Relaxed structures from a DFT study of La on Zn's site in MgZn7Se8 (F-43m)

They can include metastable forms and reference structures, such as a clean host or a free molecule. Learned potentials proposed many of the starting structures, and made any amorphous part.

A periodic cell (LaMg4Se32Zn27, charge +1), relaxed in DD-RSH-CAM with forces of up to 0.13 eV/Å left:
64
Lattice="0 11.4043 0 -11.4043 0 0 0 0 11.4043" pbc="T T T"
Zn -2.848 2.812 0
Mg -5.712 5.694 0.014
Zn -8.594 8.558 0
Mg -0.014 11.392 0.013
Zn -2.877 8.53 0.054
Se -1.343 4.236 1.341
Se -7.169 10.063 1.342
Se -4.26 1.362 1.398
Se -9.951 1.454 1.428
Se -10.044 7.146 1.398
Se -7.166 4.241 1.462
Se -4.287 7.119 1.525
Se -1.469 9.937 1.467
Zn -2.737 5.626 2.736
Zn -5.78 8.669 2.737
Zn -8.594 0 2.847
Zn -5.761 2.718 2.757
Zn -0.001 2.812 2.847
Zn -8.688 5.647 2.758
Zn -0.055 8.53 2.875
Zn -2.876 11.351 2.875
Se -4.045 3.957 4.044
Se -7.447 7.359 4.046
Se -7.17 1.421 4.256
Se -1.399 1.362 4.259
Se -9.985 4.236 4.256
Se -1.526 7.119 4.286
Se -4.287 9.881 4.286
Se -10.044 10.007 4.259
La -5.349 6.061 5.347
Zn -11.349 0.057 5.714
Zn -8.518 2.888 5.689
Mg -0.015 5.694 5.711
Mg -5.712 11.391 5.711
Zn -2.759 2.717 5.759
Zn -8.688 8.647 5.759
Zn -2.737 8.669 5.779
Se -7.04 4.366 7.039
Se -9.93 1.477 7.12
Se -4.258 1.421 7.169
Se -1.464 4.241 7.164
Se -9.985 7.148 7.169
Se -7.165 9.943 7.164
Se -1.343 10.063 7.168
Se -4.046 7.361 7.446
Zn -5.691 2.888 8.517
Zn -8.518 5.715 8.517
Zn -8.556 0.022 8.555
Zn -2.848 0 8.593
Zn -11.384 2.85 8.555
Zn -0.001 8.558 8.593
Zn -2.759 5.647 8.687
Zn -5.76 8.647 8.687
Se -7.122 1.476 9.928
Se -1.429 1.455 9.95
Se -9.93 4.284 9.928
Se -4.258 4.236 9.983
Se -7.17 7.148 9.983
Se -1.399 7.146 10.043
Se -9.951 9.977 9.95
Se -4.261 10.006 10.043
Zn -5.715 0.057 11.348
Zn -11.349 5.691 11.348
Zn -8.556 2.85 11.383

A periodic cell (LaMg4Se32Zn27, charge -1), relaxed in DD-RSH-CAM with forces of up to 0.10 eV/Å left:
64
Lattice="0 11.4043 0 -11.4043 0 0 0 0 11.4043" pbc="T T T"
Zn -8.681 8.523 0.032
Zn -5.73 11.346 0.017
Zn -11.369 5.792 0.085
Se -4.234 1.366 1.319
Se -1.454 4.283 1.323
Se -10.01 1.417 1.43
Se -7.165 4.197 1.377
Se -4.279 7.171 1.438
Se -1.441 9.93 1.417
Se -7.173 9.956 1.384
Se -9.898 7.052 1.497
Zn -5.752 2.72 2.711
Zn -0.123 2.812 2.769
Zn -2.798 5.721 2.763
Zn -11.366 8.476 2.76
Zn -5.708 8.627 2.819
Zn -8.614 11.334 2.82
Zn -2.844 11.382 2.797
Zn -7.886 5.003 3.606
Se -4.063 4.017 4.007
Se -10.231 4.285 4.124
Se -7.163 1.346 4.16
Se -1.415 1.338 4.246
Se -1.499 7.192 4.22
Se -4.251 10.004 4.227
Se -7.177 7.347 4.254
Se -10.053 9.965 4.253
Zn -8.323 3.203 5.348
Mg -5.732 0 5.691
Zn -11.332 0.053 5.715
Zn -2.758 2.77 5.674
Mg -0.063 5.733 5.674
Zn -8.615 8.639 5.714
Zn -2.792 8.676 5.657
La -5.758 5.374 5.818
Se -9.904 1.546 6.978
Se -4.291 1.493 7.142
Se -1.507 4.28 7.139
Se -9.979 7.155 7.142
Se -1.387 10.052 7.114
Se -4.137 7.364 7.244
Se -7.197 10.009 7.173
Se -7.435 3.986 7.577
Zn -11.371 2.842 8.447
Zn -2.865 0.018 8.523
Zn -8.645 0.094 8.492
Zn -0.024 8.578 8.539
Zn -2.816 5.766 8.589
Zn -5.755 8.642 8.591
Zn -5.701 2.731 8.747
Zn -8.7 5.752 8.705
Se -1.448 1.478 9.879
Se -4.263 4.302 9.934
Se -9.97 9.975 9.911
Se -10.11 4.268 10.027
Se -7.188 7.204 9.954
Se -1.399 7.16 10.004
Se -4.273 10.012 9.974
Se -7.19 1.336 10.061
Zn -2.856 2.867 11.33
Mg -0.042 11.401 11.347
Zn -8.635 2.846 11.389
Mg -5.754 5.723 11.399
Zn -2.867 8.563 11.386

A periodic cell (LaMg4Se32Zn27, net moment 1 μB), relaxed in DD-RSH-CAM with forces of up to 0.18 eV/Å left:
64
Lattice="0 11.4043 0 -11.4043 0 0 0 0 11.4043" pbc="T T T"
Zn -2.847 8.557 0.008
Se -9.956 1.449 1.442
Se -4.26 1.386 1.392
Se -7.154 4.25 1.445
Se -1.386 4.249 1.381
Se -10.017 7.143 1.392
Se -7.155 10.018 1.381
Se -1.449 9.956 1.443
Se -4.256 7.148 1.452
Zn -5.732 2.764 2.764
Zn -0.001 2.838 2.842
Zn -8.641 5.672 2.764
Zn -2.76 5.709 2.754
Zn -5.695 8.646 2.754
Zn -0.016 8.557 2.841
Zn -8.568 11.403 2.84
Zn -2.846 11.388 2.842
Se -4.066 4.057 4.065
Se -7.349 7.34 4.062
Se -7.155 1.437 4.244
Se -9.965 4.248 4.246
Se -1.396 1.385 4.255
Se -1.458 7.148 4.25
Se -4.255 9.945 4.252
Se -10.02 10.008 4.255
Zn -11.4 0.005 5.704
Zn -8.624 2.777 5.674
Zn -2.765 2.762 5.727
La -5.678 5.73 5.663
Mg -0.005 5.699 5.699
Zn -8.642 8.639 5.726
Zn -2.759 8.644 5.691
Mg -5.705 11.399 5.699
Se -10 1.403 7.14
Se -4.25 1.439 7.149
Se -1.449 4.25 7.15
Se -9.965 7.154 7.149
Se -7.153 9.954 7.15
Se -1.386 10.018 7.151
Se -7.312 4.09 7.309
Se -4.069 7.333 7.34
Zn -2.847 -0.001 8.561
Zn -5.677 2.778 8.623
Zn -0.002 2.847 8.553
Zn -8.626 5.725 8.621
Zn -2.767 5.672 8.637
Zn -5.731 8.636 8.636
Zn 0 8.557 8.561
Zn -8.556 11.401 8.553
Se -1.447 1.448 9.95
Se -7.144 1.403 9.996
Se -4.248 4.249 9.962
Se -10.001 4.259 9.996
Se -1.395 7.144 10.013
Se -7.154 7.154 9.96
Se -9.955 9.956 9.95
Se -4.26 10.008 10.013
Zn -5.708 0.004 11.395
Mg 0.001 0 11.398
Zn -8.556 2.848 11.401
Zn -2.845 2.836 11.401
Zn -11.4 5.696 11.395
Mg -5.705 5.699 11.403
Zn -8.566 8.557 11.4
